Calculated properties

At the r²SCAN+U level, CdSn4S8 in F-43m shows a net magnetic moment μ of 0.00 μB/atom. According to r²SCAN+D4, rock-salt GeS in Fm-3m has a net magnetic moment μ of 0.00 μB/atom. At the r2SCAN level, Ta3V10S24 in #8 (remark: the magnetic order is undecided) shows a net magnetic moment μ of 0.08 μB/atom. At the r2SCAN level, LiMgNi3Al2 in I4mm shows a net magnetic moment μ of 0.00 μB/atom. According to r2SCAN, FeNi2Zn in #225 has a net magnetic moment μ of 1.06 μB/atom. According to r2SCAN, Lu2Ni2I in #194 has a net magnetic moment μ of 0.00 μB/atom. According to r2SCAN, yttrium oxycarbonate in #15 has a net magnetic moment μ of 0.00 μB/atom. At the HSE06 level, PZT 80/20 in #8 shows a net magnetic moment μ of 0.00 μB/atom. At the r2SCAN level, Zr5Cd2PbB8 in #156 shows a net magnetic moment μ of 0.00 μB/atom. According to PBEsol, WRe4C3 in #187 has a net magnetic moment μ of 0.00 μB/atom. At the r²SCAN+rVV10 level, KGe3P3 in #55 shows a net magnetic moment μ of 0.00 μB/atom. At the r²SCAN+rVV10 level, Bi2Mg3O6(OH)4 in #8 shows a net magnetic moment μ of 0.00 μB/atom.